Simulation summary

We ran rev-vdW-DF2 on an ordered monolayer of the alcohol C8H18O (R-OH → RO* + ½ H2, R = octyl) on bare Mo(110) (4.09 molecules per nm², 2 per cell) (remark: this kind of calculation missed its lab check) and found that its film thickness from the topmost atom of the uncoated substrate to the topmost atom of the monolayer, ignoring hydrogen is 9.2 angstrom.
When interstitial S in Mo2C (space group Pbcn) (most stable site, S takes a site of C and pushes that atom out, S next to 6 Mo, host C displaced off the lattice sites, S taken from H2S with release of H2) is calculated with r²SCAN (remark: not checked against measurements; the lowest interstitial has a host atom off its site, which may take a high barrier to reach; in the undisturbed crystal it would dissolve less, bind to vacancies more strongly and perhaps move faster), the solution energy E_sol excluding zero-point energy is 3.17 eV and the zero-point-corrected energy of solution ΔE_sol is 3.11 eV.
When the reaction WCl5 → WCl4* + Cl* (dissociative adsorption) on Ag(111) clean surface (1.15 nm² surface cell) is calculated with r2SCAN+rVV10 (remark: not checked against measurements), the adsorption energy before reaction (negative if bound) is -2.06 eV, the energy of reaction, from isolated reactants to product is -1.83 eV and the best-site reaction energy, separated reactants to product (best of the sites found) is -1.98 eV.
When Y substituting for Zn in cubic Zn7MgSe8 (space group F-43m) (chemically ordered alloy, 4b site, 4 Se neighbors, mean bond length 2.47 Å) is calculated with HSE, the distance between Y and its nearest neighbor Se in the +1 charge state is 2.69 angstrom and the distance of the Y atom from the lattice site, charge +1 is 0.04 angstrom.
When aqueous-phase Si–O bond scission in the SiO2 cluster model Si(OSiH3)(OH)2-OH by HF in the presence of HCl (explicit solvation by 3 extra waters, 1 molar etchant in preassociated form, associative channel) is calculated with PBE0-D3(BJ)/SMD//B3LYP-D4 (remark: this method missed its lab check; the change with temperature is unreliable), the log10 of the pseudo-first-order Eyring rate constant per bond in s⁻¹ at 80 °C and 1 mol/L preassociated etchant is 2.3.
We ran HSE06 on r2SCAN geometries on an O atom (neighbours Ga at 1.87 Å (which has 3 O), Zn at 1.90 Å (4 O), In at 2.06 Å (6 O); 2.95 Å from the defect) at an O vacancy with one H 2.1 Å away (charge -1; as H on metal; the missing O was bonded to 1 Ga and 3 Zn; the metals nearest to the vacant site are Ga at 1.5 Å, Zn at 1.7 Å, Zn at 1.8 Å, Zn at 2.0 Å and Zn at 3.3 Å) in amorphous oxide with a metal composition of In:Ga:Zn = 1:1:2 (remark: such values missed their lab check; a learned potential made the glass; it may ionize in a larger cell; metals trap two of the electrons, and in HSE06 such forms are almost never as stable as charge +1) and found that its C_Q(¹⁷O) is 4.36 MHz and its asymmetry parameter of the nuclear quadrupole interaction is 0.33.
We ran LAK on r2SCAN geometries on a Ga atom (bonded to 4 O; 2.69 Å from the defect) at interstitial H (charge +1; as a hydroxyl; nearest metals In at 2.6 Å, Zn at 2.7 Å, In at 2.7 Å, Ga at 2.7 Å and In at 3.0 Å) in amorphous oxide with a metal composition of In:Ga:Zn = 2:1:2 (remark: such values missed their lab check; a learned potential made the glass) and found that its gallium-71 quadrupolar coupling C_Q is 19.1 MHz.
We ran GGA-PBEsol on a single Ta adatom on Pt(111) under 3% of biaxial tension and found that its closest Pt separation at the energetically most favourable adsorption site is 2.36 angstrom, its height h at the preferred adsorption site, above the top atom of the clean surface is 1.49 angstrom, its Bader charge at the most stable site is 1.36 e, its abs(ms) of the adatom from Hirshfeld partitioning, lowest-energy adsorption site is 0.00 Bohr magnetons and its energy in the hcp hollow less that in the fcc hollow is 0.028 eV.